{"compound": "Ba2TiSnO6", "space_group": "Fm-3m, no. 225", "method": "RPA@r²SCAN", "BaTiO3–BaSnO3 mixing energy (P4mm endmembers as reference) [meV per atom]": -7.374}